formula & space group & system & method & lowest ω_opt(Γ) (< 0 if imaginary) [cm^-1] \\
\hline
GaNbS4 & P2/m & - & PET-OMAD-S+D3(BJ) (machine-learned potential) & -103.0 \\
AlB2-type HfB₂ & - & at a pressure of 12 GPa & PET-OMAD-S (machine-learned potential) & 451.0 \\
SrO2 & I4/mmm & - & PBE+D3(BJ) & 57.71 \\
CdMgAsCl & P6̄m2, No. 187 & - & PW91 & 19.86 \\
cadmoselite (CdSe) & - & +0.5% uniaxial strain parallel to [0001] & PBE & 34.92 \\
ScNiSb & F-43m & on the lattice of HoNiSb & PBEsol & 163.4 \\
Th2SbN2 & I4/mmm & - & r²SCAN & 62.13 \\
Si2GeSn & P-4m2 & - & PBE & 78.56 \\